## alpha-RbN$_3$
DFT-r2SCAN results
calculated widest gap near the Fermi level: 4.701 eV
calculated gap between filled and empty levels: 4.701 eV

## Cs$_2$SnBrCl$_3$I$_2$ (Fmm2)
M06-SX results
remark: doubtful: it includes the strain energy of another functional's geometry
energy of mixing from Cs2SnBr4I2 and Cs2SnCl4I2 in the I4/mmm structure: 3.230 meV/atom

## Ca$_3$Pd$_2$Au$_7$ (C2/m)
DFT-r2SCAN results
energy of formation: -0.6 eV/atom

## Sc$_3$SiC (Pm$\bar{3}$m), Ge substituting for Si, substituted fraction x = 1/7
r2SCAN+SOC results
remark: doubtful: it includes the strain energy of another functional's geometry
substitution energy: -0.4 eV

## PbCO2Cl (C2/m), (110) surface, 12.4 Å film
HSE12s results
ionization energy: 7.7 eV

## Pd6Ge2As (P-62m), (10-10) surface, 17.8 Å film
DFT-r2SCAN results
density of states within about 0.2 eV of the Fermi level: 0.237 states/eV per atom

## CaCu$_2$Al, (11$\bar{2}$0)-oriented slab, slab thickness of about 10 Å
DFT-HSE06 results
calculated band gap: 0.0 eV

## PdNi$_2$InSb (P3m1), (11$\bar{2}$0) facet, film thickness 4.2 Å
HSE12s results
remark: doubtful
density of states within about 0.2 eV of the Fermi level: 0.555 states/eV per atom

## CmAs (Fm-3m), (001) surface, 8.7 Å film
DFT-HSE06 results
remark: doubtful: it includes the strain energy of another functional's geometry
surface energy: 0.7 J/m2

## Y$_4$ScAs$_5$ (I4/m)
PET-OMat-S (machine-learned potential) results
remark: without LO-TO splitting
top optical phonon: 197 cm-1

## NaCNS (Pnma), P substituting for S, substituted fraction x = 1/8
r2SCAN+D3(BJ) results
substitution energy: 2.4 eV

## Cu4C4N4Se3S (Cm)
PET-OMAD-S (machine-learned potential) results
shear modulus (Hill average): 15.57 GPa
Young's modulus (Hill average): 42.10 GPa
highest zone-centre vibration of the computed cell: 2174 cm⁻¹
energy of mixing from CuCNS and CuCNSe in the P63mc structure: 2.220 meV/atom
Poisson's ratio (Hill average): 0.352
longitudinal speed of sound in a polycrystal: 4.394 km/s